Calculated properties

With r2SCAN+D3(BJ), we obtain for BiGaSe2Te [R3m] an E_form of -0.35 eV/atom.